PBEsol on HSE06 geometries run on aluminum nitride (AlN), point defect Sn(Al), charge 0, spin 1/2, about Cs symmetry, nucleus: Al with 4 N at 1.89 to 1.90 Å, 5.22 Å from the atom with the most spin (remark: this charge is never the stable one) finished: ²⁷Al C_Q = 1.76 MHz, site spin magnetisation (Voronoi-cell integration) = 0.003 electrons
r2SCAN on HSE06 geometries run on corundum (alumina), Ca(Al)-Hf(Al) complex, charge -1, spin 1/2, about C3 symmetry, nucleus: Al with 6 O at 1.84 to 2.01 Å, 3.52 Å from the atom with the most spin, mean of 3 alike finished: ²⁷Al C_Q = -4.15 MHz, site spin magnetisation (Voronoi-cell integration) = 0.001 electrons